Simulation summary

| crystal | space group | system | method | remark | result |
|---|---|---|---|---|---|
| YCd₃ | Fm3̄m, cubic | pressure: 3 GPa | optB88-vdW | - | near-Fermi-level density of states (DOS, window half-width ≈ 0.2 eV) 0.334 states/eV per atom; average v_F 8.200 10⁵ m/s |
| ZrNbO₄ | P2₁/m, monoclinic | - | DFT (PBEsol) | doubtful | near-Fermi-level density of states (DOS, window half-width ≈ 0.4 eV) 0.544 states/eV per atom |